Computed values

With rev-vdW-DF2, we obtain for Ga8Se3S5 (space group Cm) a hole conductivity effective mass (directional harmonic mean) of 0.322 m0 and a formation energy referenced to the P63/mmc phases of GaSe and GaS of 6.207 meV/atom.

Calculations on TiNb₃MoNi (space group I4/mmm) with PET-OMat-S (machine-learned potential) (remark: doubtful: the cell and its end members may not have kept one structure) yield a formation energy referenced to the P4/mmm phases of Ti₄MoNi and Nb₄MoNi of -43.16 meV/atom.